Calculations on thermal atomic layer deposition of Ru on Ru(0001) using Ru<sub>3</sub>(CO)<sub>12</sub>, O<sub>2</sub> and NH<sub>3</sub>, pulsed in that order (doses: 10 Pa for 2 s then 100 Pa for 10 s then 100 Pa for 10 s, with 5 s purges) with a mean-field microkinetic model on rev-vdW-DF2 (worse than guessing on published processes) (remark: this model missed its lab check; the model has no sink for the precursor's carbon, so any that stays limits growth; unlimited, CVD-like growth from an endless supply of gas) yield a net Ru deposition per ALD cycle at 100 °C of 5.0 atoms/nm² and a net Ru deposition per ALD cycle at 200 °C of 1200 atoms/nm². Calculations on thermal ALD of RuSi on Ru/Si-terminated CsCl-type RuSi(110) from Ru(Me-amd)2(CO)2, then SiH3Cl (doses: 10 Pa for 2 s then 100 Pa for 10 s, with 5 s purges, Me-amd: N,N'-dimethylacetamidinate) with a mean-field microkinetic model on r2SCAN+rVV10//rev-vdW-DF2 (worse than guessing on published processes) (remark: this model missed its lab check; growth from the precursor alone may be false; the model has no sink for the precursor's carbon, so any that stays limits growth; saturation is unsure, as dense layers rebuild the surface; unlimited, CVD-like growth from an endless supply of gas, off the film's composition, with solid Si3N4 favoured) yield a net Ru deposition per ALD cycle at 400 °C of 0.24 atoms/nm² and a net Si deposition per ALD cycle at 400 °C of 0.36 atoms/nm².